Q: What does r2SCAN give for WIr5 [Cmmm]?
A: The density of states within about 0.4 eV of the Fermi energy is 0.604 states/eV per atom.

Q: What does WC+SOC give for ordered MgPtAl0.5Ga0.5 [P-3m1, no. 164] (2 + 2 superlattice)?
A: The density of states within about 0.4 eV of the Fermi energy is 0.319 states/eV per atom.

Q: What does HSE06 give for Ta2Zn3Pt3 [Pmc2_1, no. 26] (2 + 2 superlattice)?
A: The density of states within about 0.4 eV of the Fermi energy is 0.415 states/eV per atom.

Q: What does r2SCAN-L give for HfZrAl [Amm2] (1 + 1 superlattice)?
A: The density of states within about 0.4 eV of the Fermi energy is 0.852 states/eV per atom.